Crystal	System	Method	Remark	Result
the reaction cyclo[BBB]* → BBB* on Ru(10-15)	-	optB88-vdW//rev-vdW-DF2	the same calculation in rev-vdW-DF2 missed its lab check	barrier height from the adsorbed reactant to the transition state 0.26 eV
decomposition of chemisorbed or physisorbed NH2 to surface-bound NH and H on Ni/Si-terminated NiSi(111)	-	RPBE//rev-vdW-DF2	-	barrier height from the adsorbed reactant to the transition state 1.03 eV
the reaction CCHCHCCHCC* → CHCCHCC* + CHC* on Mo(110)	-	rev-vdW-DF2	this method missed its lab check	barrier height from the adsorbed reactant to the transition state 0.95 eV
decomposition of chemisorbed or physisorbed AlClF2 to surface-bound AlClF and F on Al/Ni-terminated NiAl(110)	-	optB88-vdW//rev-vdW-DF2	the same calculation in rev-vdW-DF2 missed its lab check	barrier height from the adsorbed reactant to the transition state 0.78 eV; Ea,app (from the gas-phase reactant) -1.18 eV
loss of one O atom from adsorbed CHCO to the Rh(111) surface, leaving CHC* and O*, at a CH3C precoverage of 6.0 per nm²	A = 1.01 nm²	r2SCAN+rVV10//rev-vdW-DF2	the same calculation in rev-vdW-DF2 missed its lab check on clean surfaces' barriers; the slab's lower magnetic state isn't used	barrier height from the adsorbed reactant to the transition state 2.36 eV; reverse activation energy relative to the separately adsorbed products 1.57 eV; transition-state destabilization relative to the clean surface, both energies referenced to the gas (positive = less stable) 0.53 eV
the reaction CNH* → CN* + H* on Si-terminated C49-TiSi2(021) (axes a < c < b)	-	RPBE//rev-vdW-DF2	-	barrier height from the adsorbed reactant to the transition state 0.86 eV
reaction Al(acac)(CH3)* → Al(CH3)* + acac* on Co(0001)	acac: acetylacetonate	rev-vdW-DF2	this method missed its lab check	barrier height from the adsorbed reactant to the transition state 0.99 eV
the reaction Ti(NH2)(HI)* → Ti(NH2)* + HI* on N/Ti-terminated TiN(100)	-	RPBE//rev-vdW-DF2	the top lies below the separated reactants or products	barrier height from the adsorbed reactant to the transition state 0.58 eV
H atom transfer from adsorbed HCN to the Si-terminated CoSi2(111) surface, leaving CN*	-	r2SCAN+rVV10//rev-vdW-DF2	the same calculation in rev-vdW-DF2 missed its lab check	barrier height from the adsorbed reactant to the transition state 1.25 eV; Ea,app (from the gas-phase reactant) -0.37 eV
bond scission of adsorbed CH3NHCH2C that gives CH3NHCHC* and H* on nickel (111)	-	r2SCAN+rVV10//rev-vdW-DF2	the same calculation in rev-vdW-DF2 missed its lab check	barrier height from the adsorbed reactant to the transition state 0.52 eV
the reaction AlH3F* → AlH3* + F* on Al-terminated γ-TiAl(110)	-	RPBE//rev-vdW-DF2	a bond is so stretched that an adsorbate may be little more than its pieces; the barrier may be far too high, as the path may not begin at the reactant's lowest pose	barrier height from the adsorbed reactant to the transition state 0.86 eV
bond scission of adsorbed CH2C(N)CHO that gives CH2C(N)CO* and H* on copper (111)	-	r2SCAN+rVV10//rev-vdW-DF2	the same calculation in rev-vdW-DF2 missed its lab check	barrier height from the adsorbed reactant to the transition state 1.13 eV
H atom transfer from adsorbed Si3H8 to the Si-terminated NiSi2(111) surface, leaving SiH3SiH2SiH2*	-	rev-vdW-DF2	this method missed its lab check	barrier height from the adsorbed reactant to the transition state 0.74 eV; Ea,app (from the gas-phase reactant) 0.21 eV
Al(C2H5)2* → Al(C2H5)* + C2H5* on Al/Sc-terminated Al3Sc(111)	-	rev-vdW-DF2	this method missed its lab check	barrier height from the adsorbed reactant to the transition state 0.78 eV
Al(CH3)Cl* → AlCl* + CH3* on Al-terminated Al3Ti(110)	-	r2SCAN+rVV10//rev-vdW-DF2	the same calculation in rev-vdW-DF2 missed its lab check; the top lies below the separated reactants or products	barrier height from the adsorbed reactant to the transition state 0.44 eV
dissociation of adsorbed cyclo[CCHCHCHCHCH] into cyclo[CCHCHCCHCH]* and H* on W(110)	-	r2SCAN+rVV10//rev-vdW-DF2	the same calculation in rev-vdW-DF2 missed its lab check	barrier height from the adsorbed reactant to the transition state 0.86 eV
the reaction Co(Me-amd)* → Co(CH3NC(CH3)NCH2)* + H* on Co/Si-terminated CoSi(100)	Me-amd: N,N'-dimethylacetamidinate	optB88-vdW//rev-vdW-DF2	the same calculation in rev-vdW-DF2 missed its lab check; the barrier may be too low, as DFT didn't follow the whole path; the top lies below the separated reactants or products	barrier height from the adsorbed reactant to the transition state 0.26 eV
*MoO(OH)Cl → *MoOCl + *OH on β-Mo2N(001) (Mo/N-terminated)	-	r2SCAN+rVV10//rev-vdW-DF2	the same calculation in rev-vdW-DF2 missed its lab check	barrier height from the adsorbed reactant to the transition state 0.65 eV
the reaction CH3C(CH2)CH3* → CH3C(CH)CH3* + H* on Ir(111)	-	optB88-vdW//rev-vdW-DF2	the same calculation in rev-vdW-DF2 missed its lab check	barrier height from the adsorbed reactant to the transition state 0.37 eV; Ea,app (from the gas-phase reactant) -0.91 eV
the reaction SiClF2* → SiClF* + F* on Si-terminated tetragonal MoSi2(112)	-	r2SCAN+rVV10//rev-vdW-DF2	the same calculation in rev-vdW-DF2 missed its lab check; the saddle has no imaginary mode on a rigid slab	barrier height from the adsorbed reactant to the transition state 0.43 eV
reaction Cu(cyclo[CH2CH2CHCHCH2CHCHCH])(hfac)* → Cu(hfac)* + cyclo[CH2CH2CHCHCH2CHCHCH]* on Al-terminated θ-CuAl2(001)	hfac: hexafluoroacetylacetonate	rev-vdW-DF2	this method missed its lab check; a pose with a barely broken bond is lower; the saddle has no imaginary mode on a rigid slab; further bonds break past the saddle	barrier height from the adsorbed reactant to the transition state 1.21 eV
reaction IrCp(CO)2* → IrCp(CO)* + CO* on Si-terminated IrSi(011) (axes b < a < c)	-	rev-vdW-DF2	this method missed its lab check	barrier height from the adsorbed reactant to the transition state 0.17 eV; Ea,app (from the gas-phase reactant) -2.06 eV
the reaction MoO2I* → MoOI* + O* on Si-terminated Mo3Si(110)	-	rev-vdW-DF2	this method missed its lab check	barrier height from the adsorbed reactant to the transition state 0.81 eV
bond scission of adsorbed CH2CH2OH that gives CH2CHOH* and H* on platinum (111)	-	r2SCAN+rVV10//rev-vdW-DF2	the same calculation in rev-vdW-DF2 missed its lab check	barrier height from the adsorbed reactant to the transition state 0.52 eV